LAK on r2SCAN geometries predicts that a Zn atom (bonded to 4 O; 3.08 Å from the defect) at interstitial H (charge -1; as a hydroxyl; nearest metals Zn at 2.4 Å, In at 2.6 Å, In at 2.8 Å, In at 2.9 Å and In at 3.1 Å) in amorphous indium gallium zinc oxide with an atomic ratio of In:Ga:Zn = 5:1:6 (remark: such values missed their lab check; a learned potential made the glass; metals trap two of the electrons, and in HSE06 such forms are almost never as stable as charge +1; includes a lasting rearrangement of the glass) has a ⁶⁷Zn quadrupolar coupling constant C_Q of -14.2 MHz.
HSE06 on r2SCAN geometries predicts that a Zn atom (bonded to 4 O at 1.88 to 2.07 Å) in a-InGaZnO4 (cooling rate 270 K/ps) (pristine, quenched model 4) (remark: such values missed their lab check; a learned potential made the glass) has a ⁶⁷Zn quadrupolar coupling constant C_Q of -26.4 MHz.
r2SCAN gives a Zn atom (bonded to 4 O; 3.44 Å from the defect) at an O vacancy holding two H (charge 0; as two H on metals; the missing O was bonded to 3 In and 1 Zn; nearest metals In at 2.1 Å, Zn at 2.3 Å, In at 2.5 Å, In at 2.6 Å and Zn at 3.4 Å) in amorphous indium gallium zinc oxide with an atomic ratio of In:Ga:Zn = 1:1:2 (remark: such values missed their lab check; a learned potential made the glass; includes a lasting rearrangement of the glass) a ⁶⁷Zn quadrupolar coupling constant C_Q of -16.4 MHz and an electric field gradient asymmetry parameter of 0.64.
r2SCAN with semicore states gives a Zn atom (bonded to 4 O at 1.93 to 2.10 Å) in In-Zn-O in the amorphous phase (In:Zn at. ratio 1:3) (pristine, quenched model 4) (remark: such values missed their lab check; a learned potential made the glass) a ⁶⁷Zn quadrupolar coupling constant C_Q of -21.9 MHz.
LAK on r2SCAN geometries gives a Zn atom (bonded to 4 O; 3.57 Å from the defect) at interstitial H (charge +1; as a hydroxyl; nearest metals Zn at 2.3 Å, Zn at 2.5 Å, Zn at 2.5 Å, In at 2.6 Å and Ga at 2.7 Å) in amorphous indium gallium zinc oxide with an atomic ratio of In:Ga:Zn = 1:1:4 (remark: such values missed their lab check; a learned potential made the glass) a ⁶⁷Zn quadrupolar coupling constant C_Q of 14.7 MHz.
r2SCAN gives a Zn atom (bonded to 4 O; 3.35 Å from the defect) at interstitial H (charge -1; as a hydroxyl; nearest metals Ga at 2.4 Å, In at 2.4 Å, In at 2.7 Å, Ga at 2.9 Å and In at 2.9 Å) in amorphous indium gallium zinc oxide with an atomic ratio of In:Ga:Zn = 5:1:3 (remark: such values missed their lab check; a learned potential made the glass; the structure isn't a minimum in HSE06; metals trap two of the electrons, and in HSE06 such forms are almost never as stable as charge +1; includes a lasting rearrangement of the glass) a ⁶⁷Zn quadrupolar coupling constant C_Q of 12.7 MHz and an electric field gradient asymmetry parameter of 0.76.
HSE06 on r2SCAN geometries gives a Zn atom (bonded to 4 O; 3.54 Å from the defect) at interstitial H (charge -1; as H on metal; nearest metals Zn at 1.6 Å, Zn at 1.6 Å, Zn at 2.6 Å, Zn at 2.8 Å and Zn at 3.5 Å) in amorphous Ga-Zn oxide (Ga:Zn = 1:2) (remark: such values missed their lab check; a learned potential made the glass; usually not the lowest form at this charge; includes a lasting rearrangement of the glass) a ⁶⁷Zn quadrupolar coupling constant C_Q of -18.4 MHz.
HSE06 on r2SCAN geometries predicts that a Zn atom (bonded to 4 O; 3.45 Å from the defect) at interstitial H (charge +1; as a hydroxyl; nearest metals Zn at 2.4 Å, Zn at 2.6 Å, Zn at 2.6 Å, Zn at 2.6 Å and Zn at 2.7 Å) in Ga-Zn-O in the amorphous phase (Ga:Zn at. ratio 1:5) (remark: such values missed their lab check; a learned potential made the glass) has a ⁶⁷Zn quadrupolar coupling constant C_Q of 36.2 MHz.